When interstitial O near the interface of amorphous SiO2 on amorphous InGaZnO4 (model 2) (5.2 Å into the amorphous InGaZnO4 from interface 2, bonded to 1 O at charge +2, bonded to 1 Si + 2 Zn at charge -2) is calculated with HISS (remark: one site in one model; a metastable level in HSE06; the defect moves or rebonds away from this site; its depth differs with its charge; the same calculation in HSE06 missed its lab check), the thermodynamic transition level ε(0/-1) relative to the valence band maximum of amorphous InGaZnO<sub>4</sub> is 2.16 eV.

When N on O's site near the interface of amorphous Al2O3 on amorphous InGaZnO4 (2.6 Å into the amorphous Al2O3 from interface 2, at a site bonded to 2 Al) is calculated with TASK (remark: one site in one model; a metastable level in HSE06; includes a wider rearrangement of the stack; not converged with the cell's size; an unsure charge correction; its depth differs with its charge; the same calculation in HSE06 missed its lab check), the thermodynamic transition level ε(+4/+3) relative to the valence band maximum of amorphous InGaZnO<sub>4</sub> is 1.51 eV.

When C substituting for O, with H added, near the a-HfO<sub>2</sub>/a-InGaZnO<sub>4</sub> interface (in the amorphous InGaZnO<sub>4</sub>, 3.1 Å away from interface 1) is calculated with HSE06 (remark: one site in one model; one charge is only metastable; the glass itself may hold the carrier; the passivant doesn't stay bonded at the defect; includes a wider rearrangement of the stack; its depth differs with its charge; this method missed its lab check), the thermodynamic transition level ε(+3/-1) relative to the valence band maximum of amorphous InGaZnO<sub>4</sub> is 3.23 eV.